DFT results

With hybrid DFT (HSE06), we obtain for a Se-for-O substitution (SeO) in baddeleyite (ZrO2) (charge -1, spin 1/2, on the O site with 3 Zr at a mean 2.09 Å, about C1 symmetry, nucleus: O with 4 Zr at 2.14 to 2.22 Å, 2.16 Å from the atom with the most spin) a principal component of A(¹⁷O) with the smallest absolute value of -3.62 MHz, an intermediate-magnitude principal value of the ¹⁷O hyperfine tensor of 3.74 MHz, a largest-magnitude principal value of the ¹⁷O hyperfine tensor of 5.45 MHz and a core contribution to the ¹⁷O Fermi contact term of 0.43 MHz.